First-principles data

compound, space group, system, functional, remark, result, experimental value
V9S8, "P1, no. 1", -, DFT (PBEsol), "doubtful: the average over energy may be far from the value at the Fermi level itself, and can even change the other way", density of states within about 0.4 eV of the Fermi level 0.601 states/eV per atom, -
wurtzite indium monoarsenide, "P6_3mc, no. 186", "lithium-on-indium substitution, on 1 of 18 sublattice sites", PET-OMat-S (machine-learned potential), -, substitution energy 0.71 eV, -
cobalt metal (Co), "Fm-3m, no. 225", "(111) surface plane, 6.0 Å thick", PET-OMat-S (machine-learned potential), -, surface energy 2.10 J/m², Co (Fm-3m): mean surface energy 1.95 J/m² (solid at melting point)
rock-salt columbium carbide, "Fm-3m, no. 225", "platinum-on-niobium substitution, on 1 of 27 sublattice sites", DFT (PBEsol), -, lattice constant a 4.450 Å; mean distance from the doped site to its 6 nearest neighbours 2.204 Å; change in volume per atom 0.019 %, -
Pb2Sn4TeSSe4, Cmmm, -, r2SCAN meta-GGA, -, volume 28.6 Å³ per atom, -
CoCrAs2, "Pmn2_1, no. 31", -, DFT-LDA, -, net moment 0.62 μB per atom, -
(0001)-oriented Li2NiO2 surface, "P-3m1, no. 164", 14.8 Å thick, r2SCAN meta-GGA, -, largest spin moment on one atom 1.626 μB, -
Ba2TiSnO6, "P4/mmm, no. 123", -, HSE06 hybrid DFT, -, bulk modulus 178 GPa, -